Simulation summary

When C interstitial near the interface of SiO2 on both c-plane faces of 4H-SiC (model no. 3) (depth 1.3 Å in the amorphous SiO2 from interface 1 with the Si-face (0001) 4H-SiC, bonds to 1 O and 1 Si when charged +2, to 1 O and 2 Si when charged -2) is calculated with HISS (remark: one site in one model; includes a wider rearrangement of the stack; the same calculation in HSE06 missed its lab check), the effective correlation energy U (charge +1) is 0.40 eV, the effective correlation energy U (charge 0) is 2.65 eV and the effective correlation energy U (charge -1) is 0.71 eV. We ran rev-vdW-DF2 on an ordered monolayer of the carboxylic acid C5H10O2 (R-COOH → RCOO* + ½ H2, R = butyl) on bare WC(0001), ending in W (4.55 molecules per nm², 1 per cell) (remark: this kind of calculation missed its lab check; such tilts were far too large; a carboxylate has bent over, and binds through its carbon too) and found that its tilt of the tails from the surface normal is 16 degrees. When an O atom (bonded to 2 In and 2 Zn; 2.12 Å from the defect) at an O vacancy holding one H (charge -1; as H on metal; the missing O was bonded to 3 In and 1 Zn; nearest metals In at 1.6 Å, In at 2.0 Å, Zn at 2.3 Å, In at 2.7 Å and In at 3.6 Å) in amorphous In-Zn-O with In:Zn = 1:3 is calculated with LAK on r2SCAN geometries (remark: such values missed their lab check; a learned potential made the glass; it may ionize in a larger cell; metals trap two of the electrons, and in HSE06 such forms are almost never as stable as charge +1; the sign means little, as η is near 1), the quadrupole coupling C_Q of ¹⁷O is 2.30 MHz. When Ge(OGeH3)(GeH3)2-GeH3(aq) (initial state, bond at the dash not yet attacked) is calculated with B3LYP-D4/C-PCM, the Ge-Ge distance (bond to the leaving group) is 2.450 Å. When one NO molecule in amorphous porous organosilicate (SiCOH) with a 2:3 molar ratio of methyl groups to silicon (Si27C18O45H54 structural model) (one amorphous cell, at the diffusion path's bottleneck, nearest atom 2.87 Å from its center in the gas-free matrix, minimum penetrant–matrix distance O–H 2.82 Å) is calculated with r2SCAN+rVV10 (remark: the glass is a bond-switching model; the search can miss sites where the gas takes an electron or reacts; a lower path may be missing; the top is approximate, as no saddle converged), the length of the hop over the barrier is 2.7 Å, the largest net move of an atom of the glass in the hop over the barrier is 0.3 Å, the barrier of that single hop from its shallower side (at coarser settings) is 0.02 eV and the barrier of that single hop from its deeper side (at coarser settings) is 0.04 eV. When antipolar orthorhombic (Pbca) Hf0.5Zr0.5O2 with Ba on 3.12% of the cation sites and Ta on 6.25% of the cation sites (stress-free, one quasi-random Zr15Hf14Ta2BaO64 cell) is calculated with r2SCAN+rVV10, the effective coordination number of Ba is 7.1, the mean bond length of Ba is 2.497 Å, the effective coordination number of O is 3.3 and the mean bond length of O is 2.134 Å. When an In atom (bonded to 6 O; 3.58 Å from the defect) at an O vacancy (charge +2; the missing O was bonded to 1 In, 2 Ga and 1 Zn; nearest metals Zn at 2.4 Å, Ga at 2.5 Å, In at 2.8 Å, Ga at 2.9 Å and Ga at 3.5 Å) in amorphous In-Ga-Zn-O (In:Ga:Zn = 3:2:1) is calculated with DFT-r2SCAN (remark: such values missed their lab check, which had only other elements; a learned potential made the glass), the quadrupole coupling C_Q of ¹¹⁵In is 202 MHz and the field-gradient asymmetry η is 0.71. We ran r2SCAN+rVV10 on the reaction S(g) → S(surface) on S/W(110) with 7.1 S atoms nm⁻² adsorbed on the originally clean surface (0.85 nm² surface cell) (remark: this method missed its lab check) and found that its mean reaction energy (from zero up to this coverage) is -6.32 eV. We ran PBEsol on rescaled r2SCAN geometries on a free-standing 1.73 nm thick (010) film of ZrSi2 in Cmcm (11 atomic layers, both faces Si-terminated and cut 2.14 Å above the next Zr layer) and found that its density of states at the Fermi level is 0.489 states/(eV atom). When 2-atom magnesium nucleus on α-cristobalite SiO2(101) bearing 4.9 single (non-geminal) silanols per nm² (unreacted on the surface) is calculated with HSE06+D3(BJ)//r2SCAN+rVV10 (remark: the same calculation in r2SCAN+rVV10 missed its lab check; may include a change of the surface itself), the energy of the heaped or upright form less the flat-lying form is 0.24 eV. When a bilayer of WSiGeN4 (N-Si-N-W-N-Ge-N from the bottom) on MoSi2N4 sliding from AbBcBbA BcCaCcB to AbBcBbA CaAbAaC stacking (stacking listed bottom to top, anions in uppercase, layers strained to a common in-plane lattice constant) is calculated with DFT (LDA) (remark: not checked against measurements; the LDA lacks long-range dispersion), the interlayer binding energy (in AbBcBbA CaAbAaC stacking) is 9.58 meV/Å². When SiH4 on Ni/Si-terminated NiSi(111) at an EtCp precoverage of 1.9 per nm² (surface cell area 1.54 nm²) is calculated with r2SCAN+rVV10//rev-vdW-DF2 (remark: the same calculation in rev-vdW-DF2 missed its lab check on clean surfaces; an adsorbed state may be short-lived; the clean surface's cell may differ in width), the change in adsorption energy from the clean surface (positive if weaker) is 0.00 eV. When an O atom (bonded to 3 Ga; 3.33 Å from the defect) at interstitial H (charge +1; as a hydroxyl; nearest metals Ga at 2.3 Å, Ga at 2.5 Å, Ga at 2.5 Å, Ga at 2.7 Å and Zn at 2.8 Å) in amorphous Ga-Zn-O with Ga:Zn = 2:1 is calculated with LAK on r2SCAN geometries (remark: such values missed their lab check; a learned potential made the glass; includes a lasting rearrangement of the glass), the quadrupole coupling C_Q of ¹⁷O is 5.13 MHz. When wurtzite Al0.75Sc0.25N co-doped with Be on 2.08% of cation sites and O on 2.08% of anion sites (fully relaxed, one Al35Sc12BeN47O SQS, lowest unconstrained polarization switching pathway found for 48 f.u.) is calculated with r2SCAN+rVV10, the volume per cation site (at the transition state) is 22.64 Å³, the c/a ratio (at the transition state) is 1.537 and the calculated band gap (at the transition state) is 3.24 eV. We ran HISS on V_O defect in amorphous In-W oxide, In/W = 5/1 (site-averaged, Fermi level at the conduction band minimum (n-type limit), ½O2 reference) (remark: a learned potential made the glass; not checked against measurements; single trapped electrons weren't searched, and may be lower in hybrids; at some sites another trap is over 1 eV lower) and found that its formation energy (charge 0) is 3.97 eV. We ran PBEsol on HSE06 geometries on O-site N next to an Al vacancy defect in θ-alumina (charge 0, spin 1, on the Al site with 4 O at a mean 1.77 Å and the O site with 3 Al at a mean 1.83 Å, about Cs symmetry, nucleus: O with 3 Al at 1.76 to 1.89 Å, 2.35 Å from the atom with the most spin, mean of 2 alike) and found that its isotropic ¹⁷O hyperfine coupling a is -12.2 MHz, its axial ¹⁷O hyperfine coupling b (A∥ = a + 2b) is -5.54 MHz, its quadrupole coupling eQVzz/h of ¹⁷O is 2.65 MHz and its net spin on the atom (in its Voronoi cell) is 0.071 electrons.